First-principles data

At the r²SCAN, with a core hole level, monoclinic Ba₂HgTeO₆ [C2/m, #12] (element: O) shows an average O 1s binding energy (core-hole method) of 528.09 eV and a range of O 1s core-level binding energies across sites of 0.28 eV.